Calculated properties

BSi2As (space group I-42d, tetragonal), (100) plane strained biaxially by +1% | MACE-MPA-0 (machine-learned potential) | lowest optical phonon frequency at Γ (imaginary shown as negative): 93.51 1/cm
Ta4AsP3 (space group Cm) | SOGGA | volume: 15.7 A^3/atom
Cs2ZnO2 (space group Ibam, orthorhombic) | SevenNet-0 (machine-learned potential) | B_0: 22 GPa
BeCd2Te3 (space group Cc) | DFT-PBEsol | mean clamped-ion dielectric constant: 8.549 | static refractive index n(0) averaged over directions: 2.924